Computed values

An F atom (bonded to N; one of 2 alike) of intact adsorbed NF3 on bare monoclinic HfO2(001) (coverage 0.95 per nm²) was studied in r2SCAN ΔSCF on r2SCAN+rVV10 geometries (remark: not checked against measurements; the surface is metastable, as it has a lower form; at best metastable, as a reacted form is lower), where its initial-state contribution to the F 1s core-level shift relative to F bonded to N in gas-phase NF3 equals 1.57 eV. phosphorus diffusing along a symmetric Σ3 (112)[1-10] tilt boundary in FCC iridium was studied in RPBE (remark: the same calculation in r2SCAN missed its lab check), where its activation energy Q for diffusion parallel to [1-10], incl. any defect formation equals 1.07 eV, its activation energy Q for diffusion parallel to [11-1], incl. any defect formation equals 2.44 eV, its activation energy in the easiest direction minus the bulk value equals -0.99 eV and its lowest grain-boundary diffusion activation energy relative to bulk, including the segregation energy equals -2.25 eV. Within PBEsol on HSE06 geometries, a nearest-neighbor Cu_i–Ga_Si pair in α-quartz silica (charge +1, spin 1/2, about C1 symmetry, nucleus: O with 2 Si at 1.68 Å and 1 Cu at 1.93 Å, 1.93 Å from the atom with the most spin) is found to have a ¹⁷O Fermi contact term of -22.3 MHz, a ¹⁷O dipolar hyperfine coupling T (A∥ = a_iso + 2T) of -8.51 MHz, a quadrupolar coupling constant χ of oxygen-17 of 5.17 MHz and a spin density integrated over the atom's Voronoi cell of 0.048 electrons. Within ωB97M-V/SMD//B3LYP-D4 with 12 explicit outer waters, [WO2(C6H4O2)2]²⁻(aq) (octahedral, singlet, ligand bound by 4 phenolic O; ligand, in any protonation state: catecholate) is found to have a total IAO charge on the outer water molecules of -0.50 e. thermal ALD of Mo on Mo(110) from MoH2(EtCp)2, then HI, then H2 (doses: 10 Pa for 2 s then 100 Pa for 10 s then 100 Pa for 10 s, with 5 s purges) was studied in a mean-field microkinetic model on optB88-vdW//rev-vdW-DF2 (worse than guessing on published processes) (remark: this model missed its lab check; the precursor already loosens a ligand as it lands; the model has no sink for the precursor's carbon, so any that stays limits growth; no growth of Mo, with solid C favoured; that may be false, as this functional puts deposition too far uphill), where its net Mo deposition per ALD cycle at 200 °C equals 0.00 atoms/nm². Within DFT-r2SCAN, a nearest-neighbor Sc_Si–P_C pair in 4H-silicon carbide (4H polytype, charge 0, on the C site with 4 Si at 1.89 Å and the Si site with 4 C at 1.88 to 1.89 Å, atom: C with 3 Si at 1.82 to 1.84 Å and 1 Sc at 2.08 Å, 2.1 Å from the defect) is found to have a ground-state q_Bader(C) of -2.62 e and a shift in the QTAIM atomic charge of C from its value in the defect-free crystal of 0.11 e. A nearest-neighbor N_O–Mg_Hf pair in ordered Hf0.5Zr0.5O2 in No. 7 (polar orthorhombic phase, Hf and Zr in alternate (001) planes, charge +2, spin 1/2, on the O site with 2 Hf and 1 Zr at a mean 2.11 Å, about C1 symmetry, nucleus: O with 1 N at 1.36 Å, 2 Zr at 2.25 to 2.40 Å and 1 Mg at 2.33 Å, 1.36 Å from the atom with the most spin) was studied in r2SCAN on HSE06 geometries (remark: in a test radical the isotropic part was over 25% off the all-electron value), where its ¹⁷O Fermi contact term equals -25.0 MHz and its ¹⁷O dipolar hyperfine coupling T (A∥ = a_iso + 2T) equals -24.6 MHz. diffusion of the interstitial B along the Σ3 (112)[1-10] symmetric tilt grain boundary in CsCl-type RhAl was studied in DFT-PBEsol (remark: not checked against measurements), where its migration activation energy E_a,m parallel to [1-10] equals 1.42 eV, its migration activation energy E_a,m parallel to [11-1] equals 1.73 eV, its lowest activation energy for migration along the boundary minus that in the bulk equals 0.86 eV and its migration barrier in the easiest direction minus the bulk's, plus the segregation energy equals -1.36 eV. An O atom (bonded to 1 Ga and 2 Zn at 1.81 to 1.96 Å) in amorphous Ga-Zn oxide (Ga:Zn = 1:5) (defect-free, quenched sample 4) was studied in r2SCAN with semicore states (remark: such values missed their lab check; a learned potential made the glass), where its oxygen-17 quadrupolar coupling C_Q equals 4.60 MHz. a single Ir adatom at an A step (with a square microfacet) of Hf(0001) was studied in r2SCAN+rVV10 (remark: this method missed its lab check on barriers; the program warned about an electronic state; the slab's magnetism may be an artefact), where its E_hop for descent over the step (from the upper edge) equals 0.831 eV and its push-out barrier for step descent, from the upper edge equals 0.677 eV. A nearest-neighbor Va_O–Va_O pair in corundum (alumina) (net magnetization 1 μB (q = +3), 0 μB (q = +2)) was studied in DFT-r2SCAN (remark: one charge is never the lowest (negative U); a lower electronic state was found; the pair isn't bound at some charges; such values missed their lab check), where its lattice relaxation energy in charge state +3, starting from the relaxed structure of charge state +2 equals 1.32 eV, its Huang–Rhys factor for lattice relaxation after the charge-state change +2 → +3, evaluated in charge state +3 equals 23, its effective mode energy in charge state +3, one-dimensional +3/+2 configuration coordinate equals 49 meV, its lattice relaxation energy in charge state +2, starting from the relaxed structure of charge state +3 equals 1.32 eV, its Huang–Rhys factor for lattice relaxation after the charge-state change +3 → +2, evaluated in charge state +2 equals 21 and its effective mode energy in charge state +2, one-dimensional +3/+2 configuration coordinate equals 52 meV. Within RPBE, Co (cobalt) in No. 194 (stretched equally in all directions within (0001), thickness unconstrained) is found to have a mean in-plane Cauchy stress at a biaxial strain of 0.8% of 3.29 GPa, a mean in-plane Cauchy stress at a biaxial strain of 2% of 7.62 GPa, a mean in-plane Cauchy stress at a biaxial strain of 4% of 13.5 GPa, a mean in-plane Cauchy stress at a biaxial strain of 6% of 17.6 GPa, a mean in-plane Cauchy stress at a biaxial strain of 8% of 20.0 GPa and a mean in-plane Cauchy stress at a biaxial strain of 10% of 21.2 GPa. CH3 adsorbed on Si-terminated IrSi(011) (axes b < a < c) precovered with 2.5 CH2CHCH2 per nm² (1.57 nm² cell) was studied in r2SCAN+rVV10//rev-vdW-DF2 (remark: the same calculation in rev-vdW-DF2 missed its lab check on clean surfaces; the layer rearranges into a higher form than its reference, and a lower one may exist), where its adsorption energy ΔE_ads (exothermic negative) equals -2.20 eV and its change in adsorption energy relative to the clean surface (positive = weaker binding) equals 0.51 eV. O interstitial near the amorphous Al2O3/amorphous InGaZnO4 interface (0.5 Å into the amorphous InGaZnO4 from interface 2, bonded to 1 O + 1 Zn at charge +2, bonded to 1 Al + 2 In + 1 Zn at charge -2, Fermi level at the VBM of amorphous InGaZnO4, against O2 molecules) was studied in DFT-r2SCAN (remark: one site in one model; not converged with the cell's size; its depth differs with its charge; not checked against measurements), where its E_f (q = -1) equals 1.65 eV. The etch step (*F)(*P)(*PF)2InF2 → the surface without it + InF3(g) (InF3 leaving; once the site has reacted with 3 F2) on InP(110) at zero adsorbate coverage (1.47 nm² surface cell) was studied in RPBE//r2SCAN+rVV10 (remark: not checked against measurements; other bonds change too), where its reaction energy including product desorption equals 1.10 eV and its desorption energy (E_des) of the gas-phase product equals 1.12 eV. Within DD-r2SCAN, Al on Zn's site next to interstitial H in ZnTe in F-43m (in its lowest form at each charge) (remark: not checked against measurements) is found to have a V_rel (q = 0) of 4.7 Å3, a dE_f/dε for biaxial strain in the (001) plane, tension positive, q = 0 of -13 meV/%, a strain derivative of the defect formation energy for uniaxial stress along [110] (tensile strain positive), charge state 0, minimum over defect orientations of -12 meV/% and a strain derivative of the defect formation energy for uniaxial stress along [110] (tensile strain positive), charge state 0, maximum over defect orientations of -1 meV/%.